Calculated properties

With PBEsol, we obtain for monoclinic In₂Cu₃SnSb₃ in Cm, No. 8 (-3% [010] uniaxial strain) (remark: doubtful) a density of states within about 0.2 eV of the Fermi level of 0.447 states/eV per atom and an energy relative to the unstrained cell of 1.090 meV/atom.

Calculations on monoclinic Fe₂Pt₃Ni₂ in C2/m, No. 12 with optPBE-vdW yield a calculated band gap of 0.0 eV.

With MVS, we obtain for trigonal Cd₃Se₂Te in P3̄m1, No. 164 a density of states within about 0.2 eV of the Fermi level of 0.103 states/eV per atom.

Calculations on Pb4Sn3Te7 in R3m with r2SCAN yield a lattice constant a of 4.571 Å, a lattice constant c of 78.48 Å, a density of 7.290 g/cm³, a mean distance to the nearest neighbour of 3.222 Å, a shortest distance from Pb to its first shell of neighbours of 3.254 Å and a longest distance from Pb to its first shell of neighbours of 3.269 Å.

Calculations on monoclinic CoNiAlSi₂ in Pm, No. 6 with SevenNet-0 (machine-learned potential) yield a volume of 13 Å³/atom.

Calculations on orthorhombic TaW₃S₄Se₄ in Imm2, No. 44 ((010) plane strained biaxially by -2.4%, remaining dimensions unchanged) with r2SCAN+D3(BJ) yield a calculated band gap of 0.0 eV.

With PBEsol, we obtain for tetragonal Mo₄CrSi₃ in I4/mcm, No. 140 (-1% (100) biaxial strain) a volume of 13 Å³/atom.

With PBEsol, we obtain for BaCu3O4 in Pm-3n (remark: without LO-TO splitting) a highest zone-center phonon of 542 cm-1.